Computed values

Within LAK on r2SCAN geometries, BP (F-43m) with C on 1.56% of the B sites (6.7×10²⁰ cm⁻³) (periodic array of neutral dopants, at the undoped r2SCAN lattice, no spin-orbit coupling) (remark: the same calculation in HSE06 missed its lab check; the Fermi level is uncertain) is found to have a Fermi energy referenced to the VBM of 1.838 eV.
the P6₃mc phase of InN with 1.39% of its nitrogen atoms replaced by sulfur (4.5×10²⁰ cm⁻³) (periodic neutral impurities, r2SCAN lattice of the undoped host, spin-orbit coupling neglected) was studied in LAK on r2SCAN geometries (remark: the same calculation in HSE06 missed its lab check), where its Fermi energy referenced to the VBM equals 1.535 eV, its absorption-edge blueshift equals 1.292 eV, its electron optical effective mass equals 0.325 mₑ and its bare free-carrier plasmon energy equals 1.37 eV.